Within transition-state theory on rev-vdW-DF2//r²SCAN+rVV10, tetrakis(ethylmethylamido)hafnium adsorbed on a full inhibitor layer of bis(dimethylamino)dimethylsilane (bound by SiMe2(NMe2)2 + H* → SiC4H12N* + C2H7N; 1.7 per nm²) on amorphous HfO2 with 6.7 OH per nm² (1.19 nm² cell, gas at 10 Pa) (remark: not checked against measurements; one patch of a glass that a learned potential made; with estimated vibrations) is found to have a lg θ_eq for molecular adsorption at 250 °C, with no reactions considered of -9.3.
N,N-dimethylaniline adsorbed on bare Ru(0001) (1.01 nm² cell, gas at 10 Pa) was studied in transition-state theory on rev-vdW-DF2//r²SCAN+rVV10 (remark: this method missed its lab check on desorption), where its lg θ_eq for molecular adsorption at 250 °C, with no reactions considered equals 0.0.
Within transition-state theory on r²SCAN+rVV10, tricarbonyl(trimethylenemethane)ruthenium adsorbed on a full inhibitor layer of trimethoxy(propyl)silane (bound by Si(nPr)(OMe)3 → SiC5H13O2* + CH2O* + ½ H2; 2.0 per nm²) on clean (110) surface of tungsten (cell footprint 1.48 nm², gas pressure set to 10 Pa) (remark: not checked against measurements; with estimated vibrations) is found to have a lg θ_eq for molecular adsorption at 250 °C, with no reactions considered of -7.9.
Tricarbonyl(2,3-dimethylbutadiene)ruthenium adsorbed on a full inhibitor layer of butylphosphonic acid (bound by BuPO3H2 + OH* → PC4H10O3* + H2O; 3.4 per nm²) on a-SiO2 with a surface OH coverage of 4.1 per nm² (cell footprint 1.45 nm², gas pressure set to 10 Pa) was studied in transition-state theory on ωB97M-V//r²SCAN+rVV10 (remark: not checked against measurements; one patch of a glass that a learned potential made; the slab has a lower form; with estimated vibrations), where its lg θ_eq for molecular adsorption at 250 °C, with no reactions considered equals -8.4.
Within transition-state theory on r²SCAN+rVV10, (cyclopentadienyl)tris(dimethylamido)hafnium adsorbed on a full inhibitor layer of acetic acid (bound by AcOH + NH2* → C2H3O2* + NH3; 4.3 per nm²), less one molecule per cell, on amorphous Si3N4 surface with 4.3 NH2 nm⁻² and 4.3 NH nm⁻² (cell footprint 1.16 nm², gas pressure set to 10 Pa) (remark: not checked against measurements; one patch of a glass that a learned potential made; the slab has a lower form; with estimated vibrations) is found to have a lg θ_eq for molecular adsorption at 250 °C, with no reactions considered of -7.1.
MoO2Cl2 adsorbed on a full inhibitor layer of butyl(dimethylamino)dimethylsilane (bound by SiMe2(nBu)(NMe2) + H* → SiC6H15* + C2H7N; 2.7 per nm²) on a-Al2O3 with a surface OH coverage of 7.2 per nm² (cell footprint 1.11 nm², gas pressure set to 10 Pa) was studied in transition-state theory on optB88-vdW//r²SCAN+rVV10 (remark: not checked against measurements; one patch of a glass that a learned potential made; the slab has a lower form; with estimated vibrations), where its lg θ_eq for molecular adsorption at 400 °C, with no reactions considered equals -9.1.